Task: estimate the r2SCAN result for monoclinic NaPtAsS₂ (P2₁).
Answer: energy separation to the next band at the valence band maximum 0.00 eV

Task: estimate the r2SCAN result for Pb3O2(OH)2 (P-421c).
Answer: energy separation to the next band at the valence band maximum 0.00 eV

Q: What does a calculation of effective masses (r2SCAN on HSE06's structure, without spin-orbit coupling) give for cubic Pb₄B₆O₁₃ (I4̄3m)?
A: The energy separation to the next band at the valence band maximum is 0.01 eV.